Calculated properties

With LDA, we obtain for MnAlSi(001) surface [P4/nmm, tetragonal] (11.4 Å film) a total magnetic moment per atom of 0.52 Bohr magnetons per atom. Calculations on Ti5Cu [Cmmm, orthorhombic] with PBEsol yield a mean atomic volume of 15.6 Å³/atom. Calculations on a neutral vacancy on the P sublattice (site 6 of 7) in ordered GaP0.875As0.125 [P3m1, trigonal] (48-atom cell, from the pure elements) with r2SCAN (remark: doubtful) yield a defect formation energy of 3.94 eV. Calculations on ZrTiWTe6 [P312, trigonal] with r²SCAN+rVV10 yield a heat of formation of -0.55 eV atom⁻¹. Calculations on Nb-site Ca in rhombohedral lithium niobate [R3c, rhombohedral] (1 in 8) with HSE06 yield a theoretical energy gap between occupied and unoccupied states of 2.482 eV, a total spin moment per cell of 3 Bohr magnetons and a largest atomic spin magnetic moment of 0.709 Bohr magnetons. Calculations on rock-salt strontium sulfide(110) surface (8.4 Å film) with HISS yield an ionisation energy of 5.10 eV. Calculations on ordered FrBr0.8I0.2(100) surface [Immm, orthorhombic] (7.9 Å film) with HSE06 yield a mean nearest-neighbour (NN) spacing of 3.678 Å, a vertical distance between the film's topmost and bottommost nuclei of 5.612 Å and a shortest interatomic distance of 3.631 Å. Calculations on Ga-site Ti (site 2 of 4) in CdGa4P4S [Cm, monoclinic] (1 in 12) with r2SCAN yield an a-axis length of 6.756 Å, a unit-cell parameter b of 3.901 Å, a cell length c of 16.32 Å, an average bond length at the dopant site (4 nearest neighbors) of 2.424 Å and a relative change in volume per atom of 0.918 %. Calculations on MgSc3In2(110) surface [P4/mmm, tetragonal] (5.0 Å film) with PBEsol yield a work function of 4.03 eV. With r²SCAN+rVV10, we obtain for KCrS2O8 [P-3, trigonal] a largest atomic spin magnetic moment of 2.567 Bohr magnetons. With PBEsol, we obtain for Ta2MoCo9(0001) surface [P-3m1, trigonal] (18.6 Å film) a work function of 5.09 eV. Calculations on neutral interstitial Bi in Ca2Zn2Bi3 [P-1, triclinic] (28-atom cell, from the pure elements) with r²SCAN+rVV10 yield a defect formation energy of 1.85 eV. With r²SCAN+D3(BJ), we obtain for VMoS2Se2 [Cm, monoclinic] an electronic density of states near the Fermi level (within about 0.4 eV) of 0.186 states/eV per atom, a DOS spin polarization near EF of -47.04 % and a largest atomic spin magnetic moment of 1.005 Bohr magnetons. With HSE06, we obtain for Ba2AuO2I(11-20) surface [R-3m, rhombohedral] (8.7 Å film) a mean nearest-neighbour (NN) spacing of 2.394 Å, a vertical distance between the film's topmost and bottommost nuclei of 7.302 Å and a shortest interatomic distance of 1.986 Å. Calculations on Au-site Cu in Pd5AuIn4 [P4/mmm, tetragonal] (1 in 4) with MACE-MPA-0 (machine-learned potential) yield an energy of substitution of 0.16 eV. With LDA, we obtain for the (100) surface of Zr2Co2Au [P4/mbm] (3.4 Å film) (remark: doubtful: it includes the strain energy of another functional's geometry) a surface energy of 2.56 J/m².